Calculated properties

r²SCAN+rVV10 run on Cu(110)/Re(10-11), fit 3 finished: interfacial work of separation = 3.99 J/m^2, shortest nearest-neighbour distance across the interface = 2.41 angstrom, work function difference (Cu minus Re) = -0.651 eV
r²SCAN+rVV10 run on 1L-MoSe2 in contact with VS2 finished: unrelaxed separation energy per unit area = 0.320 J/m^2, out-of-plane spacing between the 2D layer and the electrode = 3.33 angstrom, work function Φ of the contact = 5.66 eV, E_vac(with sheet) − E_vac(without sheet) = -0.363 eV